Simulation summary

r2SCAN gives Sr2BeZrS5 in Cmc21 an average electron effective mass of 0.60 m_0.
r2SCAN+rVV10 gives C12H14O10 in P-1 an average electron effective mass of 7.10 m_0.
r2SCAN gives CuLaSrTlO5 in P4mm an average electron effective mass of 1.40 m_0.
r2SCAN+rVV10 predicts that C14H10BrN3O3S in P-1 has an average electron effective mass of 5.80 m_0.
r2SCAN+rVV10 predicts that GaCl in C2/m has an average electron effective mass of 0.54 m_0.
r2SCAN predicts that PdScLiGe in F-43m has an average electron effective mass of 0.70 m_0.
r2SCAN+rVV10 predicts that C12H8FN3 in P-1 has an average electron effective mass of 3.10 m_0.
r2SCAN+rVV10 predicts that MgCaBaAs2 in Cmc2_1 has an average electron effective mass of 0.36 m_0.
r2SCAN+rVV10 predicts that C11H10Cl2N2 in Cc has an average electron effective mass of 31.00 m_0.
r2SCAN gives RhCuNaF6 in P4_2nm an average electron effective mass of 13.00 m_0.
r2SCAN+rVV10 gives C16H12N6O2 in P21/c an average electron effective mass of 2.00 m_0.
r2SCAN+rVV10 gives Rb8HBr3Cl4 in R-3m an average electron effective mass of 0.64 m_0.
r2SCAN predicts that ZnSO4 in Cmcm has an average electron effective mass of 0.44 m_0.
r2SCAN gives HgRb4F7 in C2/m an average electron effective mass of 47.00 m_0.
r2SCAN gives In2CuF8 in C2/m an average electron effective mass of 6.60 m_0.
r2SCAN gives CdTlLiO3 in P2_1/m an average electron effective mass of 0.25 m_0.
r2SCAN gives Ta4Ca5O15 in P-3m1 an average electron effective mass of 1.30 m_0.
r2SCAN+U gives CoIn2O4 in Fd-3m an average electron effective mass of 0.27 m_0.
r2SCAN predicts that NbAmSr2O6 in P2_1/c has an average electron effective mass of 3.80 m_0.
r2SCAN gives K2Na2P4O12·2H2O in P-1 an average electron effective mass of 0.54 m_0.
r2SCAN predicts that NbMn2P12 in C2/c has an average electron effective mass of 1.30 m_0.
r2SCAN gives Cs2Sb2OF10 in P2/c an average electron effective mass of 0.91 m_0.
r2SCAN+rVV10 gives TaK2Br2Cl4 in C2/m an average electron effective mass of 3.60 m_0.
r2SCAN predicts that Zn7Sb2O12 in C2/c has an average electron effective mass of 0.27 m_0.